Calculated properties

| formula | space group | case | method | remark | result | lab value |
|---|---|---|---|---|---|---|
| FePt | I41/amd | (112) surface | DFT (r2SCAN) | - | surface energy σ 1.8 J m⁻² | - |
| Cs2AgTaTeS3 | Cc | - | r²SCAN+rVV10 | - | crystallographic density D_x 4.73 g/cm^3; energy above the lowest-energy combination of other phases 45 meV/atom; E_coh per atom 4.24 eV per atom | - |
| Sc6Mg2B8F | P3m1 | - | DFT-PBEsol | - | atomic volume 13 Å^3/atom | - |
| Br₂I₄LaY | C2 | - | r²SCAN+U, at the ground state's structure | - | estimated E_C − E_5d(Ce³⁺) 0.68 eV | - |
| CsPbRbS₃(-111) | P-1 | - | DFT (r2SCAN) | - | surface energy σ 0.1 J m⁻² | - |
| S₅Sc₄Te | C2 | - | a fit to the RPA's screening (on r²SCAN's bands) | - | inverse screening radius 1.27 Å⁻¹ | - |
| Hg₇Mg₇MoS₈Se₈Zn | Pm | - | r²SCAN+rVV10 | - | atomic volume 25 Å^3/atom | - |
| Ge₄K₈O₁₇Zn₄ | P2₁ | - | DFT (r2SCAN) | - | crystallographic density D_x 3.80 g/cm^3; energy above the lowest-energy combination of other phases 24 meV/atom; E_coh per atom 4.12 eV per atom | - |
| sodium magnesium orthophosphate (NaMgPO₄) | Pnma | element: Na | DFT (r2SCAN) | - | binding energy of the most weakly bound Na atom 5.13 eV; deintercalation potential of the least strongly bound Na atom 5.13 V; partial atomic volume of the most easily extracted sodium atom -0.7 Å³; change in total magnetic moment of the cell on removing one Na atom 1 μ_B; initial Na extraction voltage 5.13 V | - |
| In₂Te(0001) | P-3m1 | - | DFT (r2SCAN) | on (0001), next to In | dissociative adsorption barrier of gas-phase CO₂ (r2SCAN) 1.51 eV; CO₂ dissociation TS energy (r2SCAN) 1.51 eV | - |
| AlCo₃Si₄ | R-3m | - | DFT (r2SCAN) | - | crystallographic density D_x 5.36 g/cm^3; energy above the lowest-energy combination of other phases 36 meV/atom; E_coh per atom 4.97 eV per atom; DOS at the Fermi level 0.34 per eV per atom | - |
| Hf₄O₁₅Pb₅Zr | R3c | - | DFT (r2SCAN) | - | bulk modulus B 92 GPa | - |
| GdNaOs₃Si₃ | P4/nmm | - | DFT (r2SCAN) | - | average surface energy γ_avg of the Wulff particle 0.60 J m⁻²; largest {hkl} Wulff area fraction 80 %; flatness of the equilibrium crystal habit 7.81; elongation of the equilibrium morphology 1; equilibrium morphology sphericity 0.50; formation energy at a particle size of 5 nm -0.387 eV per atom | - |
| AuMo₂N₃ | P-6m2 | - | DFT (r2SCAN) | - | atomic volume 11 Å^3/atom | - |
| Al₃LiPd₂ | P-3m1 | slab: large | RPBE | −1.66 eV on another face | O adsorption energy (RPBE) -2.31 eV | - |
| As₂Ca₄GaLiTe₃(101) | P2/m | - | r²SCAN+rVV10 | - | surface energy σ 0.6 J m⁻² | - |
| Br₂P₃Zn | I-42d | - | DFT (r2SCAN) | - | crystallographic density D_x 2.63 g/cm^3; E_coh per atom 2.83 eV per atom | - |
| LaMgSiPS6 | R3 | - | DD-RSH-CAM with spin-orbit coupling | - | computed bandgap energy 3.7 eV | - |
| O₄₀PdSn₄Ti₁₅ | P-1 | - | r²SCANh | - | ΔE_f -2.9 eV per atom | - |
| Sc4Ti3WN8 | R-3m | - | DFT-PBEsol | - | magnetic moment per atom 0.0 μB/atom | - |
| Ag₂CeO₃ | C2/m | - | DFT (r2SCAN) | - | atomic volume 17 Å^3/atom | - |
| PbMg8Si7F48 | R-3 | (0001) surface | DFT (r2SCAN) | may be polar | surface energy σ 1.1 J m⁻² | - |
| Br₇H₂Mg₃Rb₃ | Cmcm | - | r²SCAN+rVV10 | - | ΔE_f -1.5 eV per atom | - |
| Rb₂Sc₉Te₁₂ | P-31m | - | DFT (r2SCAN) | - | atomic volume 31 Å^3/atom | - |
| AuPdY | I4mm | - | DFT (r2SCAN) | with spin-orbit coupling | energy above the lowest-energy combination of other phases 49 meV/atom | - |
| Au₂B₄NbTi₂ | R-3m | ISPIN = 1 | DFT (r2SCAN) | - | ΔE_f -0.7 eV per atom | - |
| CeCmO₄ | I4₁/amd | - | DFT (r2SCAN) | - | bulk modulus B 184 GPa | - |
| Ba₆CsO₂₁Zr₇ | P2/m | - | DFT (r2SCAN) | - | ΔE_f -3.5 eV per atom | - |
| CN₃Ti₆ | P2₁/m | - | DFT (r2SCAN) | - | ΔE_f -1.4 eV per atom | - |
| Mg₂Mo₃N₈Ta₂(011) | Cmcm | - | DFT (r2SCAN) | - | WF 3.9 eV | - |
| Cd₃Co | I4/mmm | - | r²SCAN+rVV10 | - | ΔE_f 0.2 eV per atom | - |
| Pb2Ge(SeO3)4 | P21/c | - | DFT (r2SCAN) | - | crystallographic density D_x 5.92 g/cm^3; energy above the lowest-energy combination of other phases -6 meV/atom; E_coh per atom 3.95 eV per atom | Pb2Ge(SeO3)4 (monoclinic): density = 6.036 g/cm³ (single crystal, calculated from X-ray cell) |